DFT results

Within r2SCAN+rVV10, zincospiroffite (Zn2Te3O8) is found to have a largest Brillouin figure n⁷p²/ρv of 400.6 10⁻⁹ m² s/kg, a change of the mean refractive index with pressure of 13.76 10⁻³ per GPa, a largest stress-optic coefficient of 12.62 per TPa and a largest acousto-optic figure of merit for longitudinal sound of 14.9 10⁻¹⁵ s³/kg.

Rb2NaAlSb2 in Ibam was studied in r2SCAN+rVV10, where its largest Brillouin figure n⁷p²/ρv equals 122.6 10⁻⁹ m² s/kg, its change of the mean refractive index with pressure equals -1.54 10⁻³ per GPa, its largest stress-optic coefficient equals 28.78 per TPa and its largest acousto-optic figure of merit for longitudinal sound equals 19.2 10⁻¹⁵ s³/kg.

Within r2SCAN+rVV10, monoclinic PbHClF2 in P21/m, #11 is found to have a largest Brillouin figure n⁷p²/ρv of 150.3 10⁻⁹ m² s/kg, a change of the mean refractive index with pressure of 8.55 10⁻³ per GPa, a largest stress-optic coefficient of 9.1 per TPa and a largest acousto-optic figure of merit for longitudinal sound of 9.22 10⁻¹⁵ s³/kg.

Within r2SCAN+rVV10, orthorhombic PdCs2S2 in Immm, #71 is found to have a largest Brillouin figure n⁷p²/ρv of 1013.3 10⁻⁹ m² s/kg, a change of the mean refractive index with pressure of 19.26 10⁻³ per GPa, a largest stress-optic coefficient of 34.3 per TPa and a largest acousto-optic figure of merit for longitudinal sound of 38.48 10⁻¹⁵ s³/kg.

monoclinic PbNaRbO3 in C2/c, #15 was studied in r2SCAN+rVV10, where its largest Brillouin figure n⁷p²/ρv equals 149.9 10⁻⁹ m² s/kg, its change of the mean refractive index with pressure equals 3.49 10⁻³ per GPa, its largest stress-optic coefficient equals 17.27 per TPa and its largest acousto-optic figure of merit for longitudinal sound equals 7.70 10⁻¹⁵ s³/kg.

Within r2SCAN+rVV10, monoclinic V2ZnBaO7 in P21/c, #14 is found to have a largest Brillouin figure n⁷p²/ρv of 347.8 10⁻⁹ m² s/kg, a change of the mean refractive index with pressure of 12.93 10⁻³ per GPa, a largest stress-optic coefficient of 7.9 per TPa and a largest acousto-optic figure of merit for longitudinal sound of 11.12 10⁻¹⁵ s³/kg.

Within r2SCAN+rVV10, monoclinic CdSbO2Br in P21/m, #11 is found to have a largest Brillouin figure n⁷p²/ρv of 442.9 10⁻⁹ m² s/kg, a change of the mean refractive index with pressure of 11.08 10⁻³ per GPa and a largest acousto-optic figure of merit for longitudinal sound of 16.1 10⁻¹⁵ s³/kg.

Within r2SCAN+rVV10, orthorhombic SnK2GeH6 in Pmc21, #26 is found to have a largest Brillouin figure n⁷p²/ρv of 1469 10⁻⁹ m² s/kg, a change of the mean refractive index with pressure of 67.03 10⁻³ per GPa, a largest stress-optic coefficient of 36.8 per TPa and a largest acousto-optic figure of merit for longitudinal sound of 108.62 10⁻¹⁵ s³/kg.